Simulation summary

PET-OMAD-S (machine-learned potential) run on TaNb5C3 in Cm finished: atomic volume = 13.8 A^3/atom
HISS run on ordered Ta0.5Nb0.5Bi in Pmm2, orthorhombic, +2% equibiaxial strain in (010) finished: atomic volume = 22.6 A^3/atom
PBEsol run on In2AlP2As in P3m1, trigonal, -4.5% equibiaxial strain in (0001) finished: atomic volume = 23.0 A^3/atom
MACE-MPA-0 (machine-learned potential) run on LiIBr2 in P6_3/mmc, hexagonal, -1% uniaxial deformation along [1-100] finished: atomic volume = 30.8 A^3/atom
r²SCAN run on MgBe2S3 in Cc, monoclinic finished: atomic volume = 16.9 A^3/atom
HSE06 run on MoRh3Ga2 in P4/mmm, tetragonal finished: atomic volume = 13.7 A^3/atom
PBEsol run on CaZnGeH in P4/nmm, tetragonal finished: atomic volume = 15.5 A^3/atom
HSE06+D3 run on ordered BCl1.5I1.5 in Pm, monoclinic finished: atomic volume = 38.0 A^3/atom